- amorphous InGaZnO4 of low density (5.24 g/cm³), O atom (bonded to 1 In, 1 Ga and 1 Zn at 1.84 to 2.05 Å), defect-free, quenched sample 3: r2SCAN with semicore states (remark: such values missed their lab check; a learned potential made the glass; the sign means little, as η is near 1) ¹⁷O quadrupole coupling constant (C_Q) -4.73 MHz